Simulation summary

| formula | case | functional | remark | potential energy change at 60.7 fs [eV] | potential energy change at 76.7 fs [eV] | potential energy change at 131.9 fs [eV] | potential energy change at 257.3 fs [eV] | potential energy change at 374.3 fs [eV] | potential energy change at 440.3 fs [eV] |
|---|---|---|---|---|---|---|---|---|---|
| F-terminated Si(100)-(2×1) (one F per dimer atom) | one impact of a neutral 25 eV Xe atom, incident along the normal, aimed at a point 0.1 Å from the highest Si atom, on a line that passes 0.59 Å from F 1.5 Å above the top and 0.10 Å from Si at the top, slab at 0 K, depths below the host's highest atom, negative above it | r²SCAN molecular dynamics | one trajectory, not a mean | 3.90 | 6.99 | 16.09 | 16.02 | 14.50 | 12.52 |